DFT results

- V_O near the a-Al2O3/a-SiO2 interface, 5.9 Å into the amorphous SiO2 from interface 1, at a site bonded to 2 Si: r2SCAN meta-GGA (remark: one site in one model; not converged with the cell's size; the same calculation in HSE06 missed its lab check) transition level above valence band of amorphous Al2O3 (+2/+1) 1.48 eV, transition level above valence band of amorphous Al2O3 (+1/0) 1.65 eV